We ran DFT-r2SCAN on CsI<sub>6</sub>Pb<sub>2</sub>Rb in Pmn2<sub>1</sub> and found that its theoretical band gap is 2.9 eV. When Br<sub>5</sub>NiTl<sub>2</sub> in I4mm is calculated with DFT-r2SCAN, the theoretical band gap is 0.6 eV. When Al<sub>2</sub>GaIn<sub>3</sub>N<sub>6</sub> in P3m1 ((0001) in-plane biaxial strain of -1.2%) is calculated with DD-r2SCANH, the theoretical band gap is 1.9 eV. When AgCuPt<sub>4</sub>Ti<sub>4</sub> in Pmm2 is calculated with DFT-HSE06, the theoretical band gap is 0.0 eV.